We ran PBEsol on NaLi2Sb (space group Fm-3m, No. 225) and found that its Poisson's ratio (Voigt–Reuss–Hill average) is 0.181, its isotropic aggregate VP is 4.343 km s⁻¹, its S-wave velocity of the polycrystalline material is 2.709 km s⁻¹ and its θD from elastic constants is 330.6 K.
We ran PBEsol on AlB2-type titanium diboride (space group P6/mmm, No. 191) and found that its Poisson's ratio (Voigt–Reuss–Hill average) is 0.122, its isotropic aggregate VP is 11.66 km s⁻¹, its S-wave velocity of the polycrystalline material is 7.656 km s⁻¹ and its θD from elastic constants is 1230 K. In experiments on TiB2 (P6/mmm), the Poisson's ratio is 0.11 (ceramic, hot pressed), the longitudinal speed of sound is 11.3 km/s (ceramic, elastic shock wave velocity), the transverse speed of sound is 7.32 km/s (ceramic, density 4.48 g/cm3) and the Debye temperature is 1024 K.
We ran PET-OMAD-S (machine-learned potential) on rock-salt ZnO (space group Fm-3m) and found that its Poisson's ratio (Voigt–Reuss–Hill average) is 0.318, its isotropic aggregate VP is 6.195 km s⁻¹, its S-wave velocity of the polycrystalline material is 3.202 km s⁻¹ and its θD from elastic constants is 500.2 K. As measured, ZnO (P63mc) has a longitudinal speed of sound of 6.33 km/s and a transverse speed of sound of 2.945 km/s (300 K). As measured, ZnO (wurtzite, P63mc) has a Poisson's ratio of 0.356 (Voigt average from measured single-crystal stiffnesses) and a Debye temperature of 415.8 K (single crystal, 293 K, from elastic constants, ultrasonic pulse).
When pyrite-type RuS2 (space group Pa-3) is calculated with PBEsol, the Poisson's ratio (Voigt–Reuss–Hill average) is 0.226, the isotropic aggregate VP is 7.692 km s⁻¹, the S-wave velocity of the polycrystalline material is 4.579 km s⁻¹ and the θD from elastic constants is 619.2 K.